DFT-r2SCAN gives substitutional barium on the boron site in Al$_7$BN$_8$ [Cm, #8] (atomically ordered alloy) (remark: this charge state isn't settled) a Bader charge of the Ba atom in charge state +2 of 1.41 e and a Bader charge of the Ba atom in charge state -1 of 1.30 e.